Computed values

[r2SCAN] wurtzite AlN [P63mc], Ag on Al's site, charge +1, 3 unpaired electrons: nearest-neighbor Ag–N distance (4 N atoms) = 2.12 Å, force constant k of the Ag–N stretch (4 nearest N atoms) = 5.2 eV/Å²